Computed values

| formula | case | theory | remark | result |
|---|---|---|---|---|
| bare Co(0001) substrate | ordered monolayer of the carboxylic acid C12H24O2 (R-COOH → RCOO* + ½ H2, R = undecyl) | r2SCAN+rVV10 on rev-vdW-DF2 geometries | this kind of calculation missed its lab check | most favourable monolayer density in terms of energy per molecule (of 3.81, 4.76 and 5.44) 4.76 molecules/nm² |
| the gas-phase dissociative ionization e⁻ + GeH(NMe2)2 → Ge(NMe2)2 + H⁺ + 2 e⁻ | - | B2GP-PLYP-D3(BJ)//ωB97X-D3(BJ) | not checked against measurements | thermochemical onset at 0 K 14.82 eV |